Calculated properties

crystal & space group & case & method & remark & isotropic ¹¹⁹Sn hyperfine coupling a [MHz] & axial ¹¹⁹Sn hyperfine coupling b (A∥ = a + 2b) [MHz] \\
\hline
rutile tin dioxide & #136 & Hg(Sn) defect, charge -1, spin 1/2, about C2h symmetry, nucleus: Sn with 6 O at 2.05 to 2.07 Å, 6.73 Å from the atom with the most spin, mean of 2 alike & PBEsol on HSE06 geometries & the isotropic part lacks core polarization & -57.9 & -3.39 \\